HfSH$_{2}$ (I4mm, #107) by r²SCAN => computed band-gap energy 0.81 eV
ZrAu$_{5}$Sb (P4/mmm, #123) by AM05 => computed band-gap energy 0.00 eV